With r2SCAN+rVV10//rev-vdW-DF2, we obtain for the reaction Rh(CH2CHCHCH2)(Cp)* → Rh(CH2CHCHCH)(Cp)* + H* on Rh(111) precovered with 7.6 CO per nm² (slab area 1.57 × 10⁻¹⁴ cm² per cell) (remark: the same calculation in rev-vdW-DF2 missed its lab check on clean surfaces' barriers; only an estimate, as no saddle converged; the slab's lower magnetic state isn't used) a transition-state energy relative to the gas-phase reactant of -2.13 eV.